Calculated properties

HSE06 predicts that Li7Sb [P-6m2] has an energy of formation of -0.28 eV/atom.
LDA gives AlWCN [P3m1] (remark: doubtful: it includes the strain energy of another functional's geometry) an energy of formation of -0.48 eV/atom.
HSE06 gives TiTaMnPt [F-43m] an energy of formation of -0.05 eV/atom.
rVV10 predicts that MgTi4InN2 [P-6m2] has an energy of formation of -1.00 eV/atom.
SevenNet-l3i5+D3(BJ) (machine-learned potential) gives BaBi2B2O7 [R32] an energy of formation of -2.06 eV/atom.
PET-OMat-S (machine-learned potential) predicts that Sc3IrGaAl2Ge2 [Amm2] has an energy of formation of -0.85 eV/atom.
r2SCAN+rVV10 gives Ti2WNi [Fm-3m] an energy of formation of -0.16 eV/atom.
r²SCAN gives CsRb2BiF6 [R3] an energy of formation of -2.83 eV/atom.
mBEEF predicts that half-Heusler ScPdSb [F-43m] has an energy of formation of -1.22 eV/atom.
r²SCAN predicts that InAl2P2N [Imm2] has an energy of formation of -0.68 eV/atom.
PET-OMAD-S (machine-learned potential) predicts that PdInSn [F-43m] has an energy of formation of -0.45 eV/atom.
PET-OMat-S (machine-learned potential) gives Rb2RuClBr5 [I4mm] an energy of formation of -1.16 eV/atom.
optB88-vdW gives Ti2TaCu6 [P6/mmm] (remark: doubtful: it includes the strain energy of another functional's geometry) an energy of formation of -0.07 eV/atom.
HSE06 predicts that MnRhCoSi [F-43m] has an energy of formation of -0.70 eV/atom.
r²SCAN gives BaSrAgBi [F-43m] an energy of formation of -0.75 eV/atom.
vdW-DF3-opt2 gives NaZnSeH [R-3m] (remark: doubtful: it includes the strain energy of another functional's geometry) an energy of formation of -0.59 eV/atom.
PBEsol gives CrTiWN3 [P3m1] an energy of formation of -0.95 eV/atom.
PBEsol gives Ga2Al2P3N [P3m1] an energy of formation of -0.39 eV/atom.
r²SCAN gives SnSe2 [Fdd2] an energy of formation of -0.39 eV/atom. Experiment gives SnSe2 (P-3m1) a formation enthalpy of -124.7 kJ/mol (298 K).
GAM gives Ta5Ti3C4 [Cm] an energy of formation of -0.26 eV/atom.
SevenNet-l3i5+D3(BJ) (machine-learned potential) predicts that NbRhGe [F-43m] has an energy of formation of -0.50 eV/atom.
PBEsol gives Mg3InGaO6 [R3m] an energy of formation of -2.29 eV/atom.
LAK predicts that Au2ZnGeTe4 [I-4] (remark: doubtful: it includes the strain energy of another functional's geometry) has an energy of formation of -0.20 eV/atom.
PET-OMat-S (machine-learned potential) predicts that HfZrSiP [R3m] has an energy of formation of -0.91 eV/atom.